DFT results

| Crystal | Symmetry | System | Functional | Remark | Result | measured |
|---|---|---|---|---|---|---|
| Ba6Ni5O15 | R32 | at 3 GPa | DFT (r2SCAN) | - | maximum site-projected spin moment 1.614 Bohr magnetons | - |
| NbHfSrNaO6 | #131 | - | DFT-PBEsol | - | volume per atom 13.0 Å^3/atom | - |
| As2S3 | #62 | - | r2SCAN+D3(BJ) | - | density 3.747 g cm⁻³; average nearest-neighbour interatomic distance 2.278 Å; a-axis lattice constant 11.16 Å; cell parameter along the b axis 3.530 Å; c lattice constant 11.07 Å; As-site bond distance averaged over the first neighbor shell 2.442 Å | As2S3 (monoclinic, P21/c): density = 3.43 g/cm³ |
| Ni3CuNb8 | #12 | - | DFT-PBEsol | - | volume per atom 15.2 Å^3/atom | - |
| Ga3FeSc3Ge2 | #189 | +2% biaxial strain in the (10-10) plane | DFT-PBEsol | - | calculated band gap Eg 0.00 eV | - |
| RePd5Sn | P4/mmm | - | DFT (r2SCAN) | - | volume per atom 16.6 Å^3/atom | - |
| C8H28F6N2O4V2 | #2 | at 1 GPa | PET-OMat-S+D3(BJ) (machine-learned potential) | - | volume per atom 8.3 Å^3/atom | - |
| O2BrF | #9 | at 3 GPa | HSE06+D3 | - | volume per atom 14.6 Å^3/atom | - |
| Bi6O8S | #148 | - | WC | - | calculated min. direct gap 2.136 eV | - |
| CoNb4 | #72 | - | MACE-MPA-0 (machine-learned potential) | - | formation energy from the elements 0.04 eV/atom | - |
| PbHgCu2S3Se | #1 | P1 order with 67% unlike pairs | vdW-DF2 | - | density of states within about 0.4 eV of the Fermi energy 0.453 states/eV per atom | - |
| Pd8Pt4TaZr3 | #139 | - | PET-OMat-S (machine-learned potential) | - | bulk modulus K 189 GPa | - |
| AgCaSb | #187 | - | GAM | doubtful: it relaxed to a cell whose proportions differ from the given one's by over 8% | formation energy from the elements -0.31 eV/atom | - |
| GaHf4S8 | #216 | - | PET-OMat-S (machine-learned potential) | - | bulk modulus K 40 GPa | - |
| cubic VSrO3 | - | +4.5% shear strain between [110] and [001] | revTPSS | doubtful | strain-induced change in total energy 8.512 meV atom⁻¹; shearing stress 5.316 GPa | - |
| V2Ag3LiK2O8 | #81 | +1% biaxial strain in the (001) plane | GW (G0W0 from r2SCAN) | - | calculated min. direct gap 3.400 eV | - |